Simulation summary

Within DFT (PBE), the (100) surface of TiVO4 (Cmmm) (6.5 Å film) is found to have a mean nearest-neighbour (NN) spacing of 1.837 Å, a distance between the top and bottom atomic planes of the slab of 6.100 Å and a separation of the closest pair of atoms of 1.741 Å.
A two-dimensional (2D) nanosheet of 2H-S$_{2}$W (4 layers) was studied in r2SCAN+D3(BJ), where its mean nearest-neighbour (NN) spacing equals 2.406 Å, its thickness t measured between outermost atomic centres equals 21.76 Å and its average layer-to-layer distance equals 6.212 Å.
the pyrite-type CoSe$_{2}$(001) surface (8.8 Å film) was studied in DFT (PBE), where its mean nearest-neighbour (NN) spacing equals 2.379 Å, its distance between the top and bottom atomic planes of the slab equals 7.368 Å and its separation of the closest pair of atoms equals 2.362 Å.
Within DFT (PBEsol), the (11-20) surface of Sn2GePb (P3m1) (4.5 Å film) is found to have a mean nearest-neighbour (NN) spacing of 2.704 Å, a distance between the top and bottom atomic planes of the slab of 3.276 Å and a separation of the closest pair of atoms of 2.635 Å.
the wurtzite SeZn(10$\bar{1}$0) surface (10.4 Å film) was studied in DFT (PBEsol), where its mean nearest-neighbour (NN) spacing equals 2.390 Å, its distance between the top and bottom atomic planes of the slab equals 8.467 Å and its separation of the closest pair of atoms equals 2.324 Å.
the B2 AlCo(110) surface (14.1 Å film) was studied in DFT (PBE), where its mean nearest-neighbour (NN) spacing equals 2.441 Å, its distance between the top and bottom atomic planes of the slab equals 12.31 Å and its separation of the closest pair of atoms equals 2.396 Å.
the hexagonal intermetallic CaGa$_{2}$(10$\bar{1}$0) surface (P6$_{3}$/mmc) (3.9 Å film) was studied in DFT (PBE), where its mean nearest-neighbour (NN) spacing equals 2.708 Å, its distance between the top and bottom atomic planes of the slab equals 2.159 Å and its separation of the closest pair of atoms equals 2.455 Å.
A two-dimensional (2D) nanosheet of monoclinic S$_{5}$Se$_{3}$Sn$_{4}$ (Cm) (2 layers) was studied in PBE+D3(BJ), where its mean nearest-neighbour (NN) spacing equals 2.618 Å, its thickness t measured between outermost atomic centres equals 9.224 Å and its average layer-to-layer distance equals 5.946 Å.
Within DFT (PBEsol), a (100)-oriented surface of tetragonal VNbO$_{4}$ (vanadium niobium oxide) (P$\bar{4}$2$_{1}$m) (7.0 Å film) is found to have a mean nearest-neighbour (NN) spacing of 1.885 Å, a distance between the top and bottom atomic planes of the slab of 6.724 Å and a separation of the closest pair of atoms of 1.829 Å.
Within DFT (PBEsol), the (11-20) surface of CoNiSbI (P3m1) (3.9 Å film) is found to have a mean nearest-neighbour (NN) spacing of 2.482 Å, a distance between the top and bottom atomic planes of the slab of 2.753 Å and a separation of the closest pair of atoms of 2.460 Å.
Within DFT (r2SCAN), a (11$\bar{2}$0)-oriented surface of hexagonal ScTlS$_{2}$ (scandium thallium sulfide) (P6$_{3}$/mmc) (7.5 Å film) is found to have a mean nearest-neighbour (NN) spacing of 2.611 Å, a distance between the top and bottom atomic planes of the slab of 6.411 Å and a separation of the closest pair of atoms of 2.418 Å.
Within DFT (PBE), the rutile-type O$_{2}$W(100) surface (5.0 Å film) is found to have a mean nearest-neighbour (NN) spacing of 1.949 Å, a distance between the top and bottom atomic planes of the slab of 5.141 Å and a separation of the closest pair of atoms of 1.949 Å.
Within DFT (PBEsol), a (010)-oriented surface of orthorhombic TiNbO$_{4}$ (titanium niobium oxide) (Cmmm) (13.5 Å film) is found to have a mean nearest-neighbour (NN) spacing of 1.939 Å, a distance between the top and bottom atomic planes of the slab of 12.86 Å and a separation of the closest pair of atoms of 1.806 Å.
Within DFT (PBE), the (11-20) surface of CoNi2Si6 (P-3m1) (5.7 Å film) is found to have a mean nearest-neighbour (NN) spacing of 2.324 Å, a distance between the top and bottom atomic planes of the slab of 4.020 Å and a separation of the closest pair of atoms of 2.304 Å.
A film with its surfaces parallel to the (001) planes of Pb (about 7 Å thick, with Sb for the outermost Pb) was studied in DFT (PBEsol), where its mean nearest-neighbour (NN) spacing equals 3.362 Å, its thickness t measured between outermost atomic centres equals 4.568 Å and its distance from a substituted site to the nearest host atom in the film equals 3.362 Å.
Within DFT (PBEsol), a (11$\bar{2}$0)-oriented surface of rhombohedral NaInSe$_{2}$ (sodium indium selenide) (R$\bar{3}$m) (7.9 Å film) is found to have a mean nearest-neighbour (NN) spacing of 2.687 Å, a distance between the top and bottom atomic planes of the slab of 6.857 Å and a separation of the closest pair of atoms of 2.601 Å.
Within DFT (PBEsol), the (110) surface of CoRuGeSi (P4mm) (6.6 Å film) is found to have a mean nearest-neighbour (NN) spacing of 2.345 Å, a distance between the top and bottom atomic planes of the slab of 4.843 Å and a separation of the closest pair of atoms of 2.215 Å.
A (010)-oriented surface of monoclinic BaGa$_{2}$As$_{2}$ (barium gallium arsenide) (P2$_{1}$/c) (4.9 Å film) was studied in DFT (PBEsol), where its mean nearest-neighbour (NN) spacing equals 2.559 Å, its distance between the top and bottom atomic planes of the slab equals 3.484 Å and its separation of the closest pair of atoms equals 2.393 Å.
A (010)-oriented surface of orthorhombic HfZrTiN$_{3}$ (hafnium zirconium titanium nitride) (Imm2) (4.4 Å film) was studied in DFT (PBEsol), where its mean nearest-neighbour (NN) spacing equals 2.149 Å, its distance between the top and bottom atomic planes of the slab equals 2.470 Å and its separation of the closest pair of atoms equals 2.122 Å.
the monoclinic Ge$_{2}$Si$_{2}$TiV(100) surface (C2) (8.3 Å film) was studied in DFT (PBEsol), where its mean nearest-neighbour (NN) spacing equals 2.497 Å, its distance between the top and bottom atomic planes of the slab equals 6.591 Å and its separation of the closest pair of atoms equals 2.436 Å.
A two-dimensional (2D) nanosheet of monoclinic Mo$_{2}$S$_{3}$Te (Cm) (1 layer) was studied in r2SCAN+D3(BJ), where its mean nearest-neighbour (NN) spacing equals 2.451 Å, its thickness t measured between outermost atomic centres equals 3.485 Å, its lattice parameter a equals 3.260 Å and its unit cell dimension b equals 5.611 Å.
A (110)-oriented surface of orthorhombic tridymite (O$_{2}$Si) (C222$_{1}$) (4.4 Å film) was studied in DFT (PBE), where its mean nearest-neighbour (NN) spacing equals 1.648 Å, its distance between the top and bottom atomic planes of the slab equals 2.290 Å and its separation of the closest pair of atoms equals 1.628 Å.
The (100) surface of rutile VO2 (P42/mnm) (11.3 Å film) was studied in DFT (LDA), where its mean nearest-neighbour (NN) spacing equals 1.817 Å and its distance between the top and bottom atomic planes of the slab equals 10.98 Å.
the monoclinic In$_{2}$O$_{7}$Si$_{2}$(110) surface (C2/m) (5.2 Å film) was studied in DFT (PBEsol), where its mean nearest-neighbour (NN) spacing equals 1.725 Å, its distance between the top and bottom atomic planes of the slab equals 4.205 Å and its separation of the closest pair of atoms equals 1.638 Å.
A (11$\bar{2}$0)-oriented surface of rhombohedral LuGaO$_{3}$ (lutetium gallium oxide) (R3c) (5.4 Å film) was studied in DFT (r2SCAN), where its mean nearest-neighbour (NN) spacing equals 1.945 Å, its distance between the top and bottom atomic planes of the slab equals 4.300 Å and its separation of the closest pair of atoms equals 1.820 Å.
Within DFT (PBEsol), the (100) surface of Mg3Zn2O5 (C2/m) (17.3 Å film) is found to have a mean nearest-neighbour (NN) spacing of 2.039 Å, a distance between the top and bottom atomic planes of the slab of 16.39 Å and a separation of the closest pair of atoms of 1.865 Å.
the trigonal AlAsInP(11$\bar{2}$0) surface (P3m1) (4.1 Å film) was studied in DFT (PBE), where its mean nearest-neighbour (NN) spacing equals 2.402 Å, its distance between the top and bottom atomic planes of the slab equals 2.891 Å and its separation of the closest pair of atoms equals 2.316 Å.
the rock-salt PSc(001) surface (Fm$\bar{3}$m) (10.6 Å film) was studied in DFT (PBE), where its mean nearest-neighbour (NN) spacing equals 2.617 Å, its distance between the top and bottom atomic planes of the slab equals 8.134 Å and its separation of the closest pair of atoms equals 2.576 Å.
A film with its surfaces parallel to the (110) planes of AgSe (silver selenide) (about 10 Å thick, with Te for the outermost Se) was studied in DFT (PBE), where its mean nearest-neighbour (NN) spacing equals 2.595 Å, its thickness t measured between outermost atomic centres equals 9.367 Å and its distance from a substituted site to the nearest host atom in the film equals 2.697 Å.
Within DFT (PBEsol), the arsenopyrite-type FeSSb(010) surface (5.8 Å film) (remark: doubtful) is found to have a mean nearest-neighbour (NN) spacing of 2.265 Å, a distance between the top and bottom atomic planes of the slab of 4.694 Å and a separation of the closest pair of atoms of 2.121 Å.
Within DFT (LDA), the (001) surface of WCu (Cmme) (8.0 Å film) is found to have a mean nearest-neighbour (NN) spacing of 2.480 Å, a distance between the top and bottom atomic planes of the slab of 5.742 Å and a separation of the closest pair of atoms of 2.408 Å.
The (110) surface of Cs2Au2Br3Cl3 (Fmm2) (12.0 Å film) was studied in DFT (PBE) (remark: doubtful: the k-mesh, or the interpolation on it, may be too coarse), where its mean nearest-neighbour (NN) spacing equals 2.660 Å and its separation of the closest pair of atoms equals 2.329 Å.